Simulation summary

With HSE, we obtain for Tc replacing Sn (Tc_Sn) in rutile O2Sn (charge +2, spin 1/2, about D2h symmetry, nucleus: Sn with 6 O at 2.04 to 2.14 Å, 3.21 Å from the atom with the most spin, mean of 2 alike) (remark: the isotropic part lacks core polarization) a principal ¹¹⁹Sn hyperfine value (smallest in size) of -568 MHz, a principal ¹¹⁹Sn hyperfine value (middle in size) of -572 MHz and a principal ¹¹⁹Sn hyperfine value (largest in size) of -631 MHz.
With HSE, we obtain for Pt on Si's site next to Sn on Si's site in diamond cubic Si in Fd-3m (charge -1, spin 1/2, about C1 symmetry, nucleus: Sn with 3 Si at 2.55 to 2.56 Å and 1 Pt at 2.56 Å, part of the defect, 2.56 Å from the atom with the most spin) (remark: sensitive to the k-mesh; the isotropic part lacks core polarization) a principal ¹¹⁹Sn hyperfine value (smallest in size) of 98.3 MHz, a principal ¹¹⁹Sn hyperfine value (middle in size) of 103 MHz and a principal ¹¹⁹Sn hyperfine value (largest in size) of 106 MHz.